Crystal  Space group  System  Theory  Result
V2GaC MAX phase  -  -  GGA-PBEsol  electronic density of states near the Fermi level (within about 0.2 eV) 0.559 states/eV per atom
delta-Sb2Te  -  -1.6% strain applied along the [1-100] axis  r²SCAN  electronic density of states near the Fermi level (within about 0.2 eV) 0.074 states/eV per atom
alpha-tin  Fd-3m, No. 227  biaxially strained by -0.5% in the (110) plane  HSE  electronic density of states near the Fermi level (within about 0.2 eV) 0.010 states/eV per atom; strain energy per atom 0.514 meV per atom; average in-plane normal stress (+ tensile, − compressive) -0.475 GPa
hexagonal ZrOsGa  P-62m, No. 189  -  HSE  electronic density of states near the Fermi level (within about 0.2 eV) 0.200 states/eV per atom